Computed values

According to PBEsol, AuBe (001) (P213) (thickness t = 7.0 Å) has an E_vac − EF of 4.93 eV.
At the r²SCAN level, the neutral point defect V_Ta in a sheet of TaSe2 (36-atom supercell) shows an E_vac − EF of 4.99 eV.
According to PBEsol, CoNiAl2 (110) (P4/mmm) (thickness t = 4.0 Å) has an E_vac − EF of 4.81 eV.
According to LDA, rutile VO2 (001) (P42/mnm) (thickness t = 4.2 Å) has an E_vac − EF of 5.00 eV. In the lab, VO2 (P21/c) shows a work function of 4.81 eV.
At the PBE level, Ti (11-20) (P6/mmm) (thickness t = 4.6 Å) shows an E_vac − EF of 3.84 eV. As measured, Ti (P63/mmc) has a work function of 4.3 eV (approximate value).
At the PBE level, In4Sn (010) (C2/m) (thickness t = 3.6 Å) shows an E_vac − EF of 3.97 eV.
At the PBE level, TaRu2Al (110) (P4/mmm) (thickness t = 4.4 Å) shows an E_vac − EF of 4.63 eV.
According to PBEsol, a (111) thin film of CeAl3 (approximately 10 Å thick) has an E_vac − EF of 3.47 eV.
At the r²SCAN level, PtNiSi2 (100) (Pmn21) (thickness t = 10.5 Å) shows an E_vac − EF of 4.96 eV.
At the PBE level, fct CoPt (101) (thickness t = 6.5 Å) shows an E_vac − EF of 5.15 eV.
According to LDA, α-Ga (010) (thickness t = 7.6 Å) has an E_vac − EF of 4.50 eV. When Ga (Cmce) is measured, the work function is 4.2 eV (metallic).
At the PBE level, the (010) surface of Ni3Al2Sb2 (Cm) (3.9 Å film) shows an E_vac − EF of 4.47 eV.
According to PBEsol, MnPtAs (110) (F-43m) (thickness t = 6.3 Å) has an E_vac − EF of 4.69 eV.
At the PBE+D3 level, SiAl2 (10-10) (P-3m1) (thickness t = 22.2 Å) shows an E_vac − EF of 4.35 eV.
At the PBE level, a sheet of HfSnSe4 (P2/m) (2 layers) shows an E_vac − EF of 5.96 eV.
At the r²SCAN level, Sc2Ni2Sn (100) (P4/mbm) (thickness t = 10.7 Å) shows an E_vac − EF of 3.19 eV.
At the PBE level, the (100) surface of Ta3B2 (P4/mbm) (6.2 Å film) shows an E_vac − EF of 4.15 eV.
According to PBE, the (010) surface of FeNiB2 (Pmc21) (11.8 Å film) (remark: doubtful) has an E_vac − EF of 5.10 eV.
According to PBEsol, a (110) film of SiO2 (about 9 Å thick, with S for the outermost O) has an E_vac − EF of 3.93 eV.
According to LDA, ordered Zr0.5Ti0.5N (11-20) (P-6m2) (thickness t = 7.7 Å) has an E_vac − EF of 3.82 eV.
According to LDA, a (0001) thin film of NbSi2 (thickness ~9 Å, Ti replacing the outermost Nb atoms) has an E_vac − EF of 4.12 eV.
At the rVV10 level, a (111) thin film of Nb3Sn (thickness ~7 Å, Au replacing the outermost Sn atoms) shows an E_vac − EF of 4.84 eV.
According to vdW-DF-C09, a 2D sheet of BaZrTe6 (Amm2) (layer number N = 1) (remark: doubtful) has an E_vac − EF of 4.61 eV.
At the PBE level, C40 TaGe2 (0001) (thickness t = 9.0 Å) shows an E_vac − EF of 4.31 eV.